Calculated properties

When trigonal RhRbTe$_{2}$ (P-3m1, trigonal) is calculated with DFT (r2SCAN), the softest optical mode frequency at q = 0 (negative if unstable) is 63.36 cm^-1, the lattice thermal conductivity at 300 K, averaged over x, y and z is 3.888 W/(m·K), the in-plane (⊥ c) lattice thermal conductivity at 300 K is 4.960 W/(m·K), the lattice thermal conductivity parallel to c (300 K) is 1.742 W/(m·K) and the directionally averaged lattice thermal conductivity at 300 K without isotope scattering is 3.941 W/(m·K). We ran hybrid DFT (HSE06) on orthorhombic MgSc$_{2}$ (Cmcm, orthorhombic) (remark: without LO-TO splitting) and found that its highest phonon wavenumber at q = 0 (without LO–TO splitting) is 261 cm^-1.